DFT results

Within LAK on r2SCAN geometries, an O atom (of a hydroxyl; neighbours Ga at 1.92 Å (which has 4 O), Ga at 2.06 Å (5 O); H at 0.981 Å; 0.98 Å from the defect) at interstitial H (charge -1; as a hydroxyl; nearest metals Ga at 2.4 Å, Ga at 2.5 Å, Ga at 2.5 Å, Ga at 2.6 Å and Ga at 2.9 Å) in amorphous Ga2O3 (remark: such values missed their lab check; a learned potential made the glass; metals trap two of the electrons, and in HSE06 such forms are almost never as stable as charge +1) is found to have a NQCC C_Q for ¹⁷O of 6.23 MHz and a quadrupolar asymmetry parameter ηQ of 0.86.
The removal of one surface atom as InBr3(g) on initially bare amorphous InGaZnO4, after replacing 6.0 O per nm² by 2 Br each (1.16 nm² cell) was studied in HSE06//r2SCAN+rVV10 (remark: not checked against measurements; a rebuilt layer, which a real surface needn't reach; an upper bound; one patch of a glass that a learned potential made), where its removal energy at the easiest site found, with any ligands taken from the surface equals 2.39 eV.
A native Hf interstitial in monoclinic HfO₂ (M_tot = 0 μ_B at q = +4, M_tot = 1 μ_B at q = +3) was studied in HSE (remark: an unsure charge correction; the host also self-traps holes; such barriers missed their lab check, and real ones can be far lower), where its classical barrier for hole capture at charge state +3 (configuration-coordinate diagram) equals 1.94 eV and its Marcus hole-capture barrier, q = +3 equals 1.75 eV.
Within DFT-LDA, an antiparallel bilayer of PtSe2 on HfSe2 midway between AbC AcB and AbC BaC stacking (sites labeled bottom to top, uppercase for anions and lowercase for cations, strained to the same lattice parameter) (remark: not checked against measurements) is found to have a relative energy ΔE (reference: AbC AcB stacking) of 28.29 meV per unit cell, a van der Waals gap (distance between facing atomic planes) of 3.009 angstrom and a ΔV (top vacuum − bottom vacuum) of -56.3 mV.